DFT results

crystal & case & method & elevation of H relative to its starting height at an elapsed time of 3.23 fs [Å] & elevation of H relative to its starting height at an elapsed time of 8.68 fs [Å] & elevation of H relative to its starting height at an elapsed time of 17.24 fs [Å] & elevation of H relative to its starting height at an elapsed time of 28.52 fs [Å] & elevation of H relative to its starting height at an elapsed time of 41.24 fs [Å] & elevation of H relative to its starting height at an elapsed time of 55.23 fs [Å] \\
\hline
Si(100)-(2×1):H with one H per dimer Si atom & recoil ejection of H from the surface, one trajectory, outermost H atom with 1 H-Si bond to the surface given 4.711 eV at 50° from the outward surface normal, random unshadowed azimuth, cell area 1.18 nm², T = 0 K & r²SCAN molecular dynamics & 0.54 & 1.01 & 1.50 & 2.01 & 2.50 & 3.00 \\